r2SCAN gives PrPdGa (Pnma, #62) a volume of 21.2 Å³ per atom.
HSE06 predicts that K3TeO3F3 (R3) has a calculated band gap of 4.73 eV.
r2SCAN gives Sc3CS2 (Immm, #71) an electrons per atom (filled shells, Sc 3d) of 1.8, an electrons per atom (filled shells, C 2p) of 3.5, a band centre from the Fermi level (filled shells, C 2p) of -2.47 eV, an electrons per atom (filled shells, S 3p) of 4.8 and a band centre from the Fermi level (filled shells, S 3p) of -5.18 eV.
r2SCAN gives Y3Zn8 (Immm, #71) a nearest neighbours (Zn–Zn) of 2.49 Å and a nearest neighbours (Y–Zn) of 3.05 Å.
r2SCAN gives Bi2CdHfO6 (R3, #146) a hole mass (in the ab plane) of 2.0 m_e and a hole mass (along c) of 15 m_e.
r2SCAN predicts that CaLaIn2 (Fm-3m, #225) has a calculated band gap of 0.00 eV.
r2SCAN+rVV10 gives C14H12N2O (P-1) a nearest neighbours (H–N) of 1.04 Å, a nearest neighbours (C–H) of 1.08 Å, a nearest neighbours (C–N) of 1.16 Å, a nearest neighbours (C–O) of 1.25 Å and a nearest neighbours (C–C) of 1.39 Å.
r2SCAN gives Ce3MnGaS7 (P63) a mean Bader basin volume (Ce) of 20.1 Å³, a mean Bader basin volume (Mn) of 10.8 Å³, a mean Bader basin volume (Ga) of 11.7 Å³ and a mean Bader basin volume (S) of 26.8 Å³.